First-principles data

Within hybrid DFT (HSE06), a tin-on-antimony substitution (Sn_Sb) (site 1 of 3) in In7P2As2Sb3 in P1, no. 1 (on 1 of 6 sublattice sites) is found to have a computed E_gap (HOMO-LUMO) of 0.000 eV.

Within DFT (PBEsol), neutral sulfur on the mercury site (S_Hg) (next to 4 S) in Hg3Zn5S4Te4 in Pm, no. 6 (periodic cell with 32 atoms) is found to have a computed E_gap (HOMO-LUMO) of 0.028 eV.

Within DFT (LDA), a neutral B vacancy (site 2 of 2) in LaFe3B4O12 in R32 (40-atom cell) (remark: not the ground state) is found to have a computed E_gap (HOMO-LUMO) of 0.243 eV.

Within DFT (PBEsol), a tellurium-on-zinc substitution (Te_Zn) (site 2 of 3) in α-zinc phosphide (on 1 of 24 sublattice sites) is found to have a computed E_gap (HOMO-LUMO) of 0.000 eV and a computed largest spacing between adjacent energy levels near the Fermi level of 0.208 eV. In experiments on undoped Zn3P2 (tetragonal, P42/nmc), the band gap is 1.5 eV (direct).

An antimony-on-titanium substitution (Sb_Ti) in rubidium hexabromotitanate(IV) (Rb2TiBr6) in Fm-3m, no. 225 (on 1 of 4 sublattice sites) was studied in DFT (PBEsol), where its computed E_gap (HOMO-LUMO) equals 0.037 eV.

Within hybrid DFT (HSE06), a neutral Al-on-P antisite (site 2 of 6) in GaAl2P3 in P3m1 (48-atom cell) is found to have a computed E_gap (HOMO-LUMO) of 0.000 eV.

Within SCAN+rVV10, In2Al2AsSb3 in Cm, no. 8 is found to have a computed E_gap (HOMO-LUMO) of 0.000 eV.

Within hybrid DFT (HSE06), a substitutional calcium impurity (Ca_Te) in tellurium (Te) in P3_121, no. 152 (doped with 5.56% calcium) is found to have a computed E_gap (HOMO-LUMO) of 0.038 eV.

Within hybrid DFT (HSE06), a magnesium-on-bismuth substitution (Mg_Bi) (site 1 of 2) in MnBi2GeS6 in R3, no. 146 (on 1 of 6 sublattice sites) (remark: not the ground state; doubtful: the moment doesn't fit the electron count, so bands are partly filled on this k-mesh) is found to have a computed E_gap (HOMO-LUMO) of 0.000 eV, a net μ_spin per cell of 11 Bohr magnetons and a largest atomic spin magnetic moment of 4.363 Bohr magnetons.

Within AM05, SC16 gallium arsenide in Pa-3, no. 205 is found to have a computed E_gap (HOMO-LUMO) of 0.000 eV.

Within r2SCAN50, a neutral interstitial hydrogen atom (H_i) in Han purple (BaCuSi2O6) in I4/mmm, no. 139 (periodic cell with 40 atoms) is found to have a computed E_gap (HOMO-LUMO) of 6.021 eV, a net μ_spin per cell of 5 Bohr magnetons and a largest atomic spin magnetic moment of 0.993 Bohr magnetons.

A potassium-on-calcium substitution (K_Ca) in Ca4Bi6O13 in Pm, no. 6 (on 1 of 8 sublattice sites) was studied in DD-PBE0, where its computed E_gap (HOMO-LUMO) equals 1.821 eV, its net μ_spin per cell equals 1 Bohr magnetons and its largest atomic spin magnetic moment equals 0.227 Bohr magnetons.